[r2SCAN] Ti2Si2MoC5 [R3m], neutral Ti-on-Si antisite (site 2 of 2), 40-atom cell: average outward displacement of the defect's nearest neighbors = 0.110 Å, maximum host-atom displacement = 0.135 Å
[PBEsol] (112̄0)-oriented PtB surface [No. 164], slab thickness = 4.6 Å: near-Fermi-level density of states (DOS, window half-width ≈ 0.2 eV) = 0.303 states/eV per atom
[HSE06] cubic perovskite BaNbO3 [Pm-3m], Ti substituting for Nb, 12.5% Ti: near-Fermi-level density of states (DOS, window half-width ≈ 0.4 eV) = 0.226 states/eV per atom
[AM05] (001)-oriented HfNb₂Sb surface [No. 63], slab thickness = 7.1 Å: near-Fermi-level density of states (DOS, window half-width ≈ 0.2 eV) = 0.950 states/eV per atom